Computed values

Crystal & Space group & System & Functional & Volume [Å^3/atom] \\
\hline
tetragonal SnPb$_{2}$SiSb$_{4}$ & I-4, tetragonal & pressurized to 3 GPa & DFT-PBEsol & 26 \\
tetragonal Zr$_{4}$HfN$_{5}$ & I4/mmm, tetragonal & - & DFT (LDA) & 12 \\